Calculated properties

Calculations on LiSrH₂Cl in P4mm, no. 99 with DFT-r2SCAN yield a formation energy per atom of -1.20 eV/atom.